crystal	case	functional	remark	strongest-binding-site segregation energy, relative to the most stable site in bulk Ru (negative if bound) [eV]
Co at the (10-13)[1-210] symmetric tilt grain boundary in hcp Ru	1.5 solute atoms per nm²	RPBE	the same calculation in r2SCAN missed its lab check	-0.26